DFT results

HISS run on Sc5As4S (I4/m) finished: density of states within about 0.2 eV of the Fermi energy = 0.165 states/eV per atom
HSE06 run on Zr4PtCu(110) slab (P4/mmm, No. 123), 7.0-Å-thick slab finished: density of states within about 0.2 eV of the Fermi energy = 0.780 states/eV per atom
LDA run on RuCuAl3 (I4mm), (110) surface, 6.6 Å film (remark: doubtful) finished: density of states within about 0.2 eV of the Fermi energy = 0.383 states/eV per atom
r2SCAN run on Sc2Ti2Sn2O(100) slab (I4/mmm, No. 139), 6.2-Å-thick slab finished: density of states within about 0.2 eV of the Fermi energy = 1.130 states/eV per atom
PBEsol run on LaN2(110) slab (Fm-3m, No. 225), 8.1-Å-thick slab finished: density of states within about 0.2 eV of the Fermi energy = 0.652 states/eV per atom
HSE06 run on Ni6GeTe2 (I4mm), (100) surface, 5.5 Å film finished: density of states within about 0.2 eV of the Fermi energy = 0.462 states/eV per atom
PBEsol run on CoNi4(10-11) slab (R-3m, No. 166), 6.3-Å-thick slab finished: density of states within about 0.2 eV of the Fermi energy = 1.435 states/eV per atom, spin polarization around the Fermi energy = -77.57 %, maximum spin magnetic moment on a single atom = 1.815 μB
vdW-DF run on In2Al(010) slab (Fddd, No. 70), 7.2-Å-thick slab finished: density of states within about 0.2 eV of the Fermi energy = 0.527 states/eV per atom
r2SCAN+SOC run on Ba4Sr2Ca3 (C2/m), (001) surface, 9.9 Å film finished: density of states within about 0.2 eV of the Fermi energy = 1.491 states/eV per atom
optB88-vdW run on ordered Hf0.5Ti0.5Ge2 (C2/m, No. 12) finished: density of states within about 0.2 eV of the Fermi energy = 0.560 states/eV per atom
HSE06 run on Ta2WCo9, (0001)-oriented film, approx. thickness: 12 Å, orientation: {111} (parent cubic basis), substitution: Ir for outermost Co finished: density of states within about 0.2 eV of the Fermi energy = 0.398 states/eV per atom
v2-sregTM run on ordered GaAs0.5Sb0.5 (P21, No. 4) finished: density of states within about 0.2 eV of the Fermi energy = 0.384 states/eV per atom
PBEsol run on Ta3Ga2N (P4132), (001) surface, 7.0 Å film finished: density of states within about 0.2 eV of the Fermi energy = 0.631 states/eV per atom
BEEF-vdW run on Ba3LaO4(010) slab (C2/m, No. 12), 7.5-Å-thick slab finished: density of states within about 0.2 eV of the Fermi energy = 0.397 states/eV per atom
HSE06 run on TaCo6Ge6 (P6/mmm), (10-11) surface, 3.7 Å film finished: density of states within about 0.2 eV of the Fermi energy = 0.361 states/eV per atom
PBEsol run on TiNb2Ga4(101) slab (I4/mmm, No. 139), 12.6-Å-thick slab finished: density of states within about 0.2 eV of the Fermi energy = 0.559 states/eV per atom
vdW-DF-cx run on CaPdBi(110) slab (F-43m, No. 216), 11.8-Å-thick slab finished: density of states within about 0.2 eV of the Fermi energy = 0.626 states/eV per atom
vdW-DF2 run on ordered Ta0.875Nb0.125(100) slab (I4/mmm, No. 139), 4.6-Å-thick slab finished: density of states within about 0.2 eV of the Fermi energy = 1.427 states/eV per atom
LDA+SOC run on AuCu3-type UIr3(111) slab, 11.6-Å-thick slab finished: density of states within about 0.2 eV of the Fermi energy = 1.118 states/eV per atom
r2SCAN run on BaCu2Si(10-10) slab (P63/mmc, No. 194), 10.7-Å-thick slab finished: density of states within about 0.2 eV of the Fermi energy = 0.334 states/eV per atom
HSE06 run on Ta6Co7(10-11) slab (R-3m, No. 166), 4.1-Å-thick slab finished: density of states within about 0.2 eV of the Fermi energy = 0.630 states/eV per atom
LDA run on Mg8Ag2In (Imm2), (010) surface, 7.1 Å film finished: density of states within about 0.2 eV of the Fermi energy = 0.364 states/eV per atom
r2SCAN run on CaNi2In2(100) slab (I4/mmm, No. 139), 4.3-Å-thick slab finished: density of states within about 0.2 eV of the Fermi energy = 0.685 states/eV per atom
HSE06 run on LaRhSi2(001) slab (Cmcm, No. 63), 8.4-Å-thick slab finished: density of states within about 0.2 eV of the Fermi energy = 0.407 states/eV per atom
AM05 run on lanthanum titanium trioxide (LaTiO3) (C2/m, No. 12), (100) slab, 13.1-Å-thick slab finished: density of states within about 0.2 eV of the Fermi energy = 0.257 states/eV per atom
r2SCAN+rVV10 run on AgCuAl4 (P3m1), (11-20) surface, 5.7 Å film (remark: doubtful: the cells may differ in a second way, such as a distortion that only some of them made, so their differences needn't come from the stated change) finished: density of states within about 0.2 eV of the Fermi energy = 0.323 states/eV per atom
vdW-DF3-opt2 run on Ti2NbSn(110) slab (Cmcm, No. 63), 10.4-Å-thick slab finished: density of states within about 0.2 eV of the Fermi energy = 1.069 states/eV per atom
PBEsol run on Hf2NbWC4 (C2/m, No. 12) finished: density of states within about 0.2 eV of the Fermi energy = 0.321 states/eV per atom, Voigt–Reuss–Hill shear modulus = 214.3 GPa, aggregate Young's modulus Y (VRH) = 520.4 GPa, Hill-averaged Poisson ratio = 0.214, aggregate compressional wave velocity V_P = 6.859 km s⁻¹, polycrystalline transverse sound velocity = 4.138 km s⁻¹
LDA run on BaIrAs2 (Cmcm, No. 63) finished: density of states within about 0.2 eV of the Fermi energy = 0.433 states/eV per atom
r2SCAN run on CuFeSb, (11-20) film, about 8 Å thick finished: density of states within about 0.2 eV of the Fermi energy = 0.511 states/eV per atom, spin polarization around the Fermi energy = -14.01 %, maximum spin magnetic moment on a single atom = 3.169 μB
PBEsol run on Y2PdAg(110) slab (P4/mmm, No. 123), 5.0-Å-thick slab finished: density of states within about 0.2 eV of the Fermi energy = 0.977 states/eV per atom
r2SCAN run on Cs2BiF6(10-10) slab (P-3m1, No. 164), 22.4-Å-thick slab (remark: doubtful: the average over energy may be far from the value at the Fermi level itself, and can even change the other way) finished: density of states within about 0.2 eV of the Fermi energy = 0.567 states/eV per atom